aqueous [TaO(C₂H₄NO₂)₂(OH)(H₂O)] complex, distorted pentagonal bipyramidal, singlet, ligand bound by 2 amine N and 2 carboxyl O; ligand, in any protonation state: glycinate
functional: B3LYP-D4/C-PCM with no outer waters
shortest distance from Ta to a coordinated carboxyl O atom: 2.119 Å
longest bond distance between Ta and a carboxyl O of the ligand: 2.137 Å
Ta–N_amine bond distance: 2.307 Å
Ta–O(oxido) bond length: 1.761 Å
Ta–OH distance: 2.001 Å
d(Ta–OH2): 2.359 Å